Q: What does DFT (r2SCAN) give for Mg2CdN2 in I4/mmm, tetragonal (remark: doubtful)?
A: The Cd-site bond length averaged over the 2 nearest neighbours is 2.065 angstrom.